Computed values

FE Hf₀.₅Zr₀.₅O₂(001) (Pca2_1) between Si-terminated CoSi₂(001) plates with no voltage across them, 8 cation planes thick, ordered alloy, fluorite-type CoSi2 strained to fit the film, abrupt single-domain model, polarization counted from cubic fluorite, with 1/2 O added for each outermost cation at its top interface, polarized toward the top interface; LDA on r2SCAN+rVV10 geometries (remark: not checked against measurements; the electrode is strained by up to 5.1%); change in the top electron barrier on going from the stoichiometric to the off-stoichiometric interface: -0.39 eV